DFT results

Task: estimate the hybrid DFT (HSE06) result for CuBe2AlSe4 (I-4).
Answer: calculated band-gap energy 3.0 eV

When KTaO3 (Pm-3m) is measured, the band gap is 3.6 eV (perovskite).
Q: What does hybrid DFT (HSE06) give for cubic potassium tantalate?
A: The calculated band-gap energy is 3.6 eV.

Q: What does hybrid DFT (HSE06) give for W2Si3P6Se (P3m1)?
A: The calculated band-gap energy is 1.1 eV.

Q: What does DFT (r2SCAN) give for ordered BeSe₀.₅S₀.₅ (P4̄m2)?
A: The calculated band-gap energy is 3.0 eV.